Computed values

We ran harmonic transition-state theory on RPBE//rev-vdW-DF2 on the reaction Al(CH3)2* + CuI* → Al(CH3)2I* + Cu* on Cu(111) (remark: the saddle is only one stage's, and another may be higher; DFT didn't follow the whole path) and found that its log10 of the forward rate constant in s⁻¹ (200 °C, per site at unit coverages) is 9.4, its log10 of the forward rate constant in s⁻¹ (300 °C, per site at unit coverages) is 9.7, its log10 of the forward rate constant in s⁻¹ (400 °C, per site at unit coverages) is 9.9 and its log10 of the backward rate constant in s⁻¹ (300 °C, per site at unit coverages) is 10.8.

We ran r2SCAN on HSE06 geometries on Zn on the Ga site (Zn_Ga) in indium gallium zinc oxide (InGaZnO4) in P2/m, No. 10 (Ga and Zn ordered in rows, charge 0, spin 1/2, about Cs symmetry) and found that its net spin on all the Ga atoms is -0.01 electrons, its net spin on all the In atoms is 0.00 electrons, its net spin on all the O atoms is 0.94 electrons and its net spin on all the Zn atoms is 0.07 electrons.

We ran transition-state theory on rev-vdW-DF2//r2SCAN+rVV10 (no better than guessing on published processes) on the initial uptake of bis(ethylcyclopentadienyl)ruthenium after the inhibitor benzotriazole (100 Pa; a layer with a one-molecule gap in each cell wherever it stays) on bare TiN(100) versus amorphous Si3N4 with 4.3 NH2 and 4.3 NH per nm² (precursor at 10 Pa) (remark: this method missed its lab check on sticking probabilities; first steps on ideal surfaces, not a film's selectivity; one patch of a glass that a learned potential made; the slab has a lower form; this approach missed its lab check on selectivity; uptake on TiN(100) may be too low) and found that its log10 of the uptake rate on TiN(100) over that on Si3N4 (150 °C) is -14.4, its log10 of the uptake rate on TiN(100) over that on Si3N4 (250 °C) is -11.5 and its log10 of the uptake rate on TiN(100) over that on Si3N4 (350 °C) is -9.6.

When a stack of MoSe2, MoSe2 and WSe2 (bottom to top) in AbA CaC BcB stacking (sites lettered from the bottom, anions in capitals, strained to a common lattice) is calculated with optB86b-vdW (remark: not checked against measurements), the lattice constant is 3.293 Å, the interlayer binding energy (per interface) is 24.95 meV/Å², the electrostatic potential step (vacuum above minus below) is 144.2 mV and the out-of-plane 2D polarization (positive upward) is 1.277 pC/m.

When a substitutional Mo impurity at the Hf site (Mo_Hf) in monoclinic hafnium dioxide (net spin 2 μB at charge 0 and 3 μB at charge -1) is calculated with HSE06 (remark: such energies were too low in their lab check), the vertical emission energy if radiative (electron capture at charge 0) is 0.32 eV and the vertical photoionization energy (electron release from charge -1) is 3.06 eV.

When gaseous Mo(EtCp)⁻ (septet, anion of: (ethylcyclopentadienyl)molybdenum) is calculated with ωB97M-V//ωB97X-D3(BJ), the electronic energy of the triplet relative to the septet is 0.64 eV.

We ran PBEsol on randomly distributed Ca_Al substitutional defects in Al4Ca in I4/mmm, No. 139 (6.0 per 100 lattice sites, or 8% of the Al sites) (remark: the lattice partly rebuilt itself on relaxing) and found that its root-mean-square displacement of the atoms from their lattice sites is 0.58 Å and its largest principal strain against the perfect crystal at equal volume (in any cell, uncertain by up to 2 points) is 2.9 %.

When the reaction [C2H3O2]* + Ru(acac)3 → acac* + [C2H3O2]Ru(acac)2 (Ru(acac)3 = tris(acetylacetonato)ruthenium) at a full inhibitor layer of acetic acid (bound by AcOH + OH* → C2H3O2* + H2O; 3.4 per nm²), less one molecule per cell, on amorphous SiO2 with 4.1 OH per nm² (1.45 nm² cell) is calculated with HSE06-D3(BJ)//r2SCAN+rVV10 (remark: not checked against measurements; one patch of a glass that a learned potential made; the slab has a lower form), the transition-state energy (relative to the separated reactants) is 1.19 eV, the reaction energy (from the separated reactants to the adsorbed products) is 0.55 eV and the reaction energy (from the separated reactants to the separated products) is 1.04 eV.

When an H atom (neighbours Zn at 1.58 Å (which has 3 O), Zn at 1.71 Å (4 O); nearest O at 2.51 and 2.73 Å) at an O vacancy holding one H (charge 0; as H on metal; the missing O was bonded to 1 Ga and 2 Zn; nearest metals Zn at 1.5 Å, Zn at 2.1 Å, Ga at 2.7 Å, Ga at 3.0 Å and Ga at 3.4 Å) in amorphous Ga-Zn oxide (Ga:Zn = 1:1) is calculated with LAK on r2SCAN geometries (remark: a learned potential made the glass; this form is never the stable one in HSE06), the net s spin on the atom (in its PAW sphere) is 0.003 electrons.

When splitting of adsorbed cyclo[CH(SiI)CHCHCHCH] into adsorbed Cp and adsorbed SiI on the Si-terminated (111) facet of CoSi2 is calculated with harmonic transition-state theory on RPBE//rev-vdW-DF2, the log10 of the forward rate constant in s⁻¹ (200 °C) is 10.7, the log10 of the forward rate constant in s⁻¹ (300 °C) is 11.3, the log10 of the forward rate constant in s⁻¹ (400 °C) is 11.8 and the log10 of the backward rate constant in s⁻¹ (300 °C, per site at unit coverages) is 7.8.

We ran scalar-relativistic PBE0 on an isolated system of one neutral chromium atom and one neutral hafnium atom (lowest electronic state found, relative to the separate atoms) (remark: not checked against measurements) and found that its interaction energy (0.7 Å apart) is 638.6 eV, its interaction energy (0.8 Å apart) is 358.1 eV and its interaction energy (0.9 Å apart) is 205.0 eV.

When the reaction MoF5* + Zn* → MoF4* + ZnF* on Mo(110) is calculated with optB88-vdW//rev-vdW-DF2 (remark: the same calculation in rev-vdW-DF2 missed its lab check; only an estimate, as no saddle converged), the activation barrier from the separately adsorbed reactants is 0.33 eV.

When a Ga atom (bonded to 4 O; 3.18 Å from the defect) (the lower in coupling of 2 such) at interstitial H (charge +1; as a hydroxyl; nearest metals Zn at 2.5 Å, Zn at 2.5 Å, Zn at 2.5 Å, Ga at 3.2 Å and Ga at 3.2 Å) in In-Ga-Zn oxide (amorphous, 1:2:1 metal atomic ratio) is calculated with LAK on r2SCAN geometries (remark: such values missed their lab check; a learned potential made the glass), the quadrupole coupling C_Q of ⁷¹Ga is 11.6 MHz.

We ran r2SCAN-D4//ωB97X-D3(BJ) on gaseous PtF⁺ (triplet, cation of: platinum monofluoride) (remark: the singlet is spin-contaminated, so the true gap may differ much; a ground state's spin is unsure) and found that its electronic energy of the singlet relative to the triplet is 0.11 eV.

We ran transition-state theory on optB88-vdW//r2SCAN+rVV10 on the reaction WF6 → WF5* + F* at a full inhibitor layer of bis(dimethylamino)dimethylsilane (bound by SiMe2(NMe2)2 + H* → SiC4H12N* + C2H7N; 1.8 per nm²) on amorphous Al2O3 surface bearing 7.2 OH groups per nm² (1.11 nm² cell, gas at 10 Pa) (remark: not checked against measurements; from a constrained structure, not a true saddle; one patch of a glass that a learned potential made; other bonds change too; the slab has a lower form; the top may be a constrained point on the way into the layer; with estimated vibrations) and found that its Arrhenius activation energy of the reaction from the adsorbed state (400 °C) is 0.31 eV, its log10 of the rate constant of the reaction from the adsorbed state in s⁻¹ (400 °C) is 9.5 and its log10 of the reaction probability per collision (400 °C) is -3.4.

When gaseous Si2H6 (name: disilane) is calculated with ωB97M-V without VV10//ωB97X-D3(BJ) (remark: not checked against measurements), the mean static electronic polarizability is 9.16 Å³.